Computed values

Within r²SCAN, an O atom (bonded to 4 In; 2.67 Å from the defect) at interstitial H (charge -1; as H on metal; nearest metals In at 1.9 Å, In at 2.0 Å, Ga at 2.8 Å, Ga at 3.2 Å and In at 3.4 Å) in a-In-Ga-O (cation ratio In:Ga = 3:1) (remark: not checked against measurements; a learned potential made the glass; usually not the lowest form at this charge; without the cell's charged background, about 0.2 eV higher per unit of positive charge; with the core hole its sign may differ) is found to have an initial-state contribution to the O 1s binding energy shift from the average over O atoms in the defect-free film of -0.01 eV and a change in the atom's initial-state O 1s binding energy on introducing the defect of -0.14 eV.
An O atom (neighbours Ga at 2.03 Å (which has 5 O), In at 2.04 Å (4 O), In at 2.22 Å (6 O); 2.34 Å from the defect) at an O vacancy (charge +2; the missing O was bonded to 2 In and 1 Ga; nearest metals In at 2.3 Å, In at 2.5 Å, Ga at 3.0 Å, In at 3.2 Å and Ga at 3.4 Å) in amorphous InGaZnO4 was studied in r²SCAN (remark: not checked against measurements; a learned potential made the glass; without the cell's charged background, about 0.2 eV higher per unit of positive charge; with the core hole its sign may differ), where its initial-state contribution to the O 1s binding energy shift from the average over O atoms in the defect-free film equals 0.51 eV and its change in the atom's initial-state O 1s binding energy on introducing the defect equals 0.80 eV.
Within r²SCAN, an O atom (bonded to 4 Zn; 2.64 Å from the defect) at interstitial H (charge -1; as H on metal; nearest metals Zn at 1.6 Å, Zn at 1.8 Å, Zn at 1.8 Å, Zn at 2.5 Å and Zn at 3.3 Å) in a-In-Zn-O (cation ratio In:Zn = 1:3) (remark: not checked against measurements; a learned potential made the glass; usually not the lowest form at this charge; without the cell's charged background, about 0.2 eV higher per unit of positive charge; with the core hole its sign may differ) is found to have an initial-state contribution to the O 1s binding energy shift from the average over O atoms in the defect-free film of 0.08 eV and a change in the atom's initial-state O 1s binding energy on introducing the defect of -0.02 eV.
Within r²SCAN, an O atom (bonded to 2 In and 2 Zn; 3.09 Å from the defect) at interstitial H (charge -1; as H on metal; nearest metals In at 1.8 Å, Zn at 1.9 Å, Ga at 2.7 Å, In at 2.9 Å and In at 3.3 Å) in amorphous In-Ga-Zn oxide (In:Ga:Zn = 3:1:1) (remark: not checked against measurements; a learned potential made the glass; usually not the lowest form at this charge; without the cell's charged background, about 0.2 eV higher per unit of positive charge; with the core hole its sign may differ) is found to have an initial-state contribution to the O 1s binding energy shift from the average over O atoms in the defect-free film of 0.04 eV and a change in the atom's initial-state O 1s binding energy on introducing the defect of 0.02 eV.